r2SCAN on HSE06 geometries predicts that the vanadium interstitial complexed with substitutional Au in diamond cubic silicon (charge +1, spin 1/2, about C2v symmetry, nucleus: Si with 3 Si at 2.35 to 2.39 Å, 1 V at 2.43 Å and 1 Au at 2.46 Å, 2.43 Å from the atom with the most spin, mean of 2 alike) (remark: the ground state is unsure; may be spin-contaminated) has a site spin magnetisation (Voronoi-cell integration) of -0.106 electrons.
PBEsol on HSE06 geometries gives Ag at the Hf position (Ag(Hf)) in monoclinic hafnium oxide (charge 0, spin 1/2, about C1 symmetry, nucleus: Ag with 4 O at 1.94 to 2.01 Å, part of the defect, 3.0 Å from the atom with the most spin) a site spin magnetisation (Voronoi-cell integration) of 0.009 electrons.
HSE predicts that the vacancy–Te complex (V(Ga)–Te(P)) in zinc blende gallium phosphide (charge +1, spin 3/2, about C3v symmetry, nucleus: P with 4 Ga at 2.35 to 2.38 Å, 6.68 Å from the atom with the most spin, mean of 3 alike) (remark: the ground state is unsure) has a site spin magnetisation (Voronoi-cell integration) of 0.012 electrons, a Ns↑ − Ns↓ in the atom's PAW sphere of 0.001 electrons and a net p-electron spin within the atom's projector augmented-wave sphere of 0.007 electrons.
PBEsol on HSE06 geometries predicts that the Y–Ca complex (Y(Al)–Ca(Al)) in wurtzite aluminum nitride (P63mc) (charge +1, spin 1, about Cs symmetry, nucleus: Ca with 5 N at 2.19 to 2.69 Å, part of the defect, 2.21 Å from the atom with the most spin) has a site spin magnetisation (Voronoi-cell integration) of 0.090 electrons.
r2SCAN on HSE06 geometries predicts that the C–B complex (C(Si)–B(Si)) in 4H-silicon carbide (4H polytype, charge 0, spin 1/2, on the quasi-cubic site of Si and the quasi-cubic site of Si, about C1 symmetry, nucleus: C with 4 Si at 1.88 to 1.90 Å, 2.94 Å from the atom with the most spin) has a site spin magnetisation (Voronoi-cell integration) of 0.046 electrons.
PBEsol on HSE06 geometries gives Pt at the Zr position (Pt(Zr)) in monoclinic zirconia (charge +1, spin 1/2, about C1 symmetry, nucleus: Pt with 6 O at 1.93 to 2.10 Å, part of the defect, 1.93 Å from the atom with the most spin) a site spin magnetisation (Voronoi-cell integration) of 0.332 electrons.
r2SCAN on HSE06 geometries gives interstitial Fe in diamond-cubic Ge (Fd-3m) (at the measured lattice, charge +1, spin 3/2, about C3v symmetry, nucleus: Ge with 4 Ge at 2.43 to 2.49 Å and 1 Fe at 2.57 Å, 2.57 Å from the atom with the most spin) a site spin magnetisation (Voronoi-cell integration) of 0.000 electrons.
r2SCAN on HSE06 geometries gives the Ga–Ga complex (Ga(As)–Ga(As)) in ZB gallium arsenide (charge -1, spin 1/2, about C1 symmetry, nucleus: Ga with 3 As at 2.45 Å and 1 Ga at 2.55 Å, 2.55 Å from the atom with the most spin) (remark: sensitive to the k-mesh) a site spin magnetisation (Voronoi-cell integration) of 0.165 electrons.
HSE predicts that the vacancy–Si complex (V(O)–Si(Hf)) in ordered Hf0.5Zr0.5O2 (Pc) (polar orthorhombic phase, Hf and Zr in alternate (001) planes, charge +1, spin 1/2, on the O site with 2 Hf and 2 Zr at a mean 2.19 Å, about C1 symmetry, nucleus: Si with 5 O at 1.72 to 1.87 Å, part of the defect, 3.79 Å from the atom with the most spin) (remark: this charge is never the stable one) has a site spin magnetisation (Voronoi-cell integration) of 0.001 electrons and a Ns↑ − Ns↓ in the atom's PAW sphere of 0.001 electrons.